P1 Se3 Sr1 (P2_1/c, No. 14), (100) slab, 11.5 Å thin film; HSE12; ionization potential (IP) 6.11 eV
La1 Mg10 Pd2 (Fmmm, No. 69); DFT-r2SCAN; unit-cell parameter a 5.724 angstrom; length of lattice vector b 13.73 angstrom; cell length c 14.49 angstrom